Within DFT-PBE, a neutral Cd vacancy (site 3 of 3) in MgCd3Zn2S6 in P1 (24-atom cell) (remark: doubtful: the moment doesn't fit the electron count, so bands are partly filled on this k-mesh) is found to have a cell spin magnetic moment of 1.831 Bohr magnetons and a maximum spin magnetic moment on a single atom of 0.254 Bohr magnetons. Within PBE0, antimony at the sulfur position (site 2 of 3) in Zn4Mg2S3Te3 in P3m1, no. 156 (1 in 9) (remark: doubtful) is found to have a cell spin magnetic moment of 0.000 Bohr magnetons and a maximum spin magnetic moment on a single atom of 0.000 Bohr magnetons. Within r2SCAN+D4, a neutral mercury vacancy in Zn3HgS4 in P-4m2, no. 115 (under +1.2% of biaxial strain in the (001) plane (on the ordered crystal's own axes), 32-atom cell) (remark: doubtful: the moment doesn't fit the electron count, so bands are partly filled on this k-mesh) is found to have a cell spin magnetic moment of 0.585 Bohr magnetons and a maximum spin magnetic moment on a single atom of 0.053 Bohr magnetons. Within DFT (r2SCAN), F substituting for O (next to 2 Si and 1 Ti) in TiGeSi2O8 in Immm (1 in 24) is found to have a cell spin magnetic moment of 0.999 Bohr magnetons and a maximum spin magnetic moment on a single atom of 0.316 Bohr magnetons.